(11$\bar{2}$0)-oriented Li$_4$MgHg$_2$Ge surface (R3m), 6.8 Å film by PET-MAD-S 1.6 (machine-learned potential) -> E$_{surf}$ 0.66 J m-2
ordered AlP$_{0.5}$As$_{0.5}$ (R3m), under +1.2% of biaxial strain in the (0001) plane ({111} on the underlying cubic axes) by PBEsol0 -> calculated max. energy gap near E$_F$ 2.707 eV, calculated ε(lowest unoccupied) − ε(highest occupied) 2.707 eV
NaNO2 (Imm2), (010) surface, 8.1 Å film by PBEsol+D3(BJ) -> electron affinity 4.44 eV
ordered W$_{0.75}$Mo$_{0.25}$Se$_2$ (Pmm2), neutral vacant W site (site 2 of 3), 24-atom cell by PBE+D3(BJ) (remark: doubtful: the moment doesn't fit the electron count, so bands are partly filled on this k-mesh) -> calculated ε(lowest unoccupied) − ε(highest occupied) 0.000 eV
calcite CaCO$_3$, neutral vacant Ca site, 40-atom cell, from the pure elements by PBEsol -> energy of formation 9.96 eV
PtBi$_2$ (I4/mmm) by PBEsol (remark: without LO-TO splitting) -> highest optical phonon frequency at Γ 100 cm^-1
ordered CdS$_{0.5}$Se$_{0.5}$ (R$\bar{3}$m), Br-on-Se substitution, 14.3% Br by PBEsol -> DOS within ~0.4 eV of E$_F$ 0.071 states/eV per atom
S (P3$_1$21), substitutional Br impurity, under +1.5% of biaxial strain in the (0001) plane, 1 in 24 by r2SCAN -> total spin moment per cell 1 μ_B, maximum atom-resolved spin moment 0.301 μ_B
BaSrTi2O6 (Fm-3m) by PBE -> E$_f$ -3.12 eV per atom
(100)-oriented PtCu$_3$ surface (P2/m), 12.6 Å film by PBEsol -> DOS within ~0.2 eV of E$_F$ 0.419 states/eV per atom
In2Al2N3P (Cm), C substituting for N (next to 2 Al), 1 in 12 by PBE (remark: doubtful: it includes the strain energy of another functional's geometry) -> ΔE$_{sub}$ 2.54 eV
blue gold (AuIn$_2$), Cd-on-In substitution, 1 in 16 by PBEsol (remark: doubtful) -> DOS within ~0.4 eV of E$_F$ 0.323 states/eV per atom
(100)-oriented TiAu$_2$ surface (I4/mmm), 6.8 Å film by PBEsol -> net magnetic moment μ 0.21 Bohr magnetons per atom
SrSi (Cmcm), (100) surface, 7.1 Å film by LDA -> E$_{surf}$ 1.07 J m-2
InGaAlP3 (Imm2), Sb substituting for P (next to 2 Al and 2 In), 1 in 15 by PBEsol -> ΔE$_{sub}$ 1.01 eV
Sr$_2$HfSnO$_6$ (I4/m), Pb-on-Sn substitution, 1 in 4 by PBEsol -> ΔE$_{sub}$ 2.96 eV